Calculated properties

| Crystal | Case | Method | Remark | Initial-state O 1s core-level binding energy shift relative to the O average in the defect-free film [eV] | Change in the atom's initial-state O 1s binding energy on introducing the defect [eV] |
|---|---|---|---|---|---|
| InGaZnO₄ (amorphous, low density, 5.24 g/cm³) | O atom (bonded to 2 In and 1 Zn; 3.41 Å from the defect) at an O vacancy holding two H (charge +2; as one H on metal and a hydroxyl; the missing O was bonded to 2 In and 2 Zn; nearest metals Zn at 1.9 Å, Zn at 2.0 Å, In at 2.3 Å, In at 2.7 Å and Ga at 3.5 Å) | r2SCAN | not checked against measurements; a learned potential made the glass; without the cell's charged background, about 0.2 eV higher per unit of positive charge; with the core hole its sign may differ | 0.37 | -0.02 |